Computed values

Task: estimate the PBEsol result for a neutral Ti vacancy (site 1 of 3) in ZrTi5N6 [P-3m1] (48-atom cell).
Answer: mean radial displacement of the defect's first coordination shell (positive outward) 0.077 Å and max. displacement of host atoms 0.088 Å

Q: What does PBE give for the (100) surface of HfO2 [P42/nmc] (5.4 Å film)?
A: The E_vac − E_VBM is 4.8 eV.

Q: What does r2SCAN give for a freestanding sheet of 2H-niobium disulphide [P6_3/mmc, #194] (thickness 1 layer)?
A: The N(E) within ~0.2 eV of EF is 0.853 states/eV per atom.

Task: estimate the PBE result for a thin (11-20)-oriented layer of TaNbSi (tantalum niobium silicide) (approximately 8 Å thick).
Answer: unit-cell edge length a 5.458 Å, unit-cell edge length b 5.811 Å, nearest-neighbor distance averaged over all atoms 2.508 Å and out-of-plane distance between the outermost atoms 7.417 Å

Q: What does PBE give for neutral S_{Ga} in a sheet of gallium monosulfide (36-atom supercell) (remark: doubtful)?
A: The EA is 5.7 eV.

Task: estimate the MACE-MPA-0 (machine-learned potential) result for a (11-20)-oriented surface of rhombohedral ScInO3 (scandium indium oxide) [R3c, #161] (slab thickness = 10.7 Å).
Answer: surface energy 1.3 J/m^2

Q: What does PBE give for Zr substituting for Fe in a sheet of FeCl3 (1 in 8) (remark: doubtful: the moment doesn't fit the electron count, so bands are partly filled on this k-mesh)?
A: The net μ_spin per cell is 5.043 μ_B and the maximum atom-resolved spin moment is 3.778 μ_B.

Task: estimate the PBE result for orthorhombic Ta2WTiSi4 (tantalum tungsten titanium silicide) [Pmm2, #25].
Answer: unit-cell edge length a 3.034 Å, unit-cell edge length b 8.006 Å and c-axis lattice parameter 5.108 Å

Q: What does LDA give for rutile iridium dioxide?
A: The N(E) within ~0.2 eV of EF is 0.448 states/eV per atom.

Task: estimate the PBE+D3 result for Sn substituting for Bi in a sheet of BiSbTe3 (1 in 4).
Answer: work function 5.0 eV

Task: estimate the MACE-MPA-0 (machine-learned potential) result for ScGa3O6 [R3].
Answer: volume per atom 10 Å3/atom

Task: estimate the r²SCAN+D3(BJ) result for monoclinic ZrSn3S8 (zirconium tin sulfide) [C2/m, #12].
Answer: formation enthalpy -0.9 eV/atom

Q: What does PBE give for rhombohedral LaYAl2O6 (lanthanum yttrium aluminum oxide) [R32, #155]?
A: The ρ_calc is 5.813 g/cc, the nearest-neighbor distance averaged over all atoms is 2.003 Å, the unit-cell edge length a is 5.362 Å, the c-axis lattice parameter is 13.00 Å, the average distance between Y and its 3 nearest neighbours is 2.290 Å and the average distance between La and its 3 nearest neighbours is 2.408 Å.

Task: estimate the SevenNet-0+D3(BJ) (machine-learned potential) result for CsRbSnBr2I4 [Cm].
Answer: formation enthalpy -1.3 eV/atom

Q: What does SCAN give for monoclinic ordered InP0.5As0.5 [Cm, #8]?
A: The theoretical band gap is 0.4 eV.

Task: estimate the PBEsol result for a thin (0001)-oriented layer of Hf-Sn compound HfSn2 (approximately 13 Å thick).
Answer: unit-cell edge length a 5.467 Å, unit-cell edge length b 9.469 Å, nearest-neighbor distance averaged over all atoms 2.952 Å and out-of-plane distance between the outermost atoms 10.37 Å

Task: estimate the PBEsol result for a thin (110)-oriented layer of Au-In compound AuIn2 (thickness ≈ 9 Å, Cd substituted for the outermost Au).
Answer: N(E) within ~0.2 eV of EF 0.445 states/eV per atom

Q: What does SCAN give for Cs2MgTiBr6 [P-3m1]?
A: The net magnetic moment μ is 0.2 μB per atom.

Q: What does LDA give for a (1 0 0)-oriented surface of orthorhombic In2GaN3 (indium gallium nitride) [Cmc2_1, #36] (slab thickness = 15.6 Å)?
A: The surface energy is 1.7 J/m^2.

Task: estimate the RPBE result for hexagonal LuYIr6BC3 [P-6m2, #187].
Answer: volume per atom 13 Å3/atom

Q: What does r2SCAN give for the (010) surface of Hg2ZnTe3 [Imm2] (6.9 Å film)?
A: The nearest-neighbor distance averaged over all atoms is 2.703 Å, the film thickness measured between the outermost atomic centers is 4.690 Å and the shortest interatomic distance is 2.652 Å.

Task: estimate the r2SCAN result for a (11-20)-oriented surface of trigonal SrGeTeS6 [P312, #149] (slab thickness = 6.3 Å) (remark: doubtful: the cells may differ in a second way, such as a distortion that only some of them made, so their differences needn't come from the stated change).
Answer: theoretical band gap 2.1 eV

Task: estimate the rVV10 result for tetragonal Rh-Cu-Al compound RhCuAl2 [P4/mmm, #123] (remark: doubtful: it includes the strain energy of another functional's geometry).
Answer: formation enthalpy -0.6 eV/atom

Task: estimate the PBE result for a (11-20)-oriented surface of trigonal ordered ZnSe0.5Te0.5 [P3m1, #156] (slab thickness = 4.2 Å).
Answer: E_vac − E_VBM 5.8 eV